Within rVV10, C<sub>10</sub>H<sub>12</sub>N<sub>2</sub> (space group P2<sub>1</sub>/c, #14) (at 0.5 GPa) is found to have a mean electron mass of 1.38 m_e.

Within PBEsol+SOC, GaBN<sub>2</sub> (space group P3m1, #156) is found to have a mean electron mass of 0.38 m_e.